HfZrO4 (hafnium zirconate) [No. 7], lanthanum–scandium complex (LaZr–ScHf), polar orthorhombic phase, Hf and Zr in alternate (001) planes, charge -1, spin 1/2, about C1 symmetry, nucleus: Sc with 7 O at 2.03 to 2.40 Å, part of the defect, 2.09 Å from the atom with the most spin by PBEsol on HSE06 geometries (remark: this charge is never the stable one) => N↑ − N↓ in the atom's Voronoi cell -0.006 electrons
4H-carborundum [No. 186], carbon–carbon complex (CSi–CSi), 4H polytype, charge +1, spin 1/2, on the quasi-cubic site of Si and the quasi-cubic site of Si, about C1 symmetry, nucleus: Si with 4 C at 1.87 to 1.90 Å, 1.9 Å from the atom with the most spin by DD-PBE0 on HSE06 geometries => N↑ − N↓ in the atom's Voronoi cell 0.009 electrons
HfSiO4 [I41/amd], B on Si's site next to Y on Hf's site, charge -1, spin 1/2, about Cs symmetry, nucleus: O with 1 Si at 1.63 Å and 2 Hf at 2.12 to 2.24 Å, 4.56 Å from the atom with the most spin, mean of 2 alike by r2SCAN on HSE06 geometries => N↑ − N↓ in the atom's Voronoi cell 0.017 electrons
monoclinic hafnium(IV) oxide, niobium–fluorine complex (Nb_Hf–F_i), charge -2, spin 1, about C1 symmetry, nucleus: F with 3 Hf at 2.19 to 2.40 Å and 5 O at 2.28 to 2.51 Å, part of the defect, 3.26 Å from the atom with the most spin by HSE06 => N↑ − N↓ in the atom's Voronoi cell 0.007 electrons, net p-electron spin within the atom's projector augmented-wave sphere 0.001 electrons